DFT results

When F6MgTa (P-1) is calculated with r2SCAN, the E_hull is 72 meV/atom, the atomization energy per atom is 5.35 eV/atom, the theoretical density is 4.75 g/cm³ and the E_form (SOC) is -3.477 eV/atom.